First-principles data

Formula & Space group & Functional & Density of states N(E) averaged over approximately E$_{F}$ ± 0.4 eV [states/eV per atom] \\
\hline
Al$_{3}$Ag$_{4}$MgCa$_{2}$ & P$\bar{4}$m2, no. 115 & OFR2 & 0.507 \\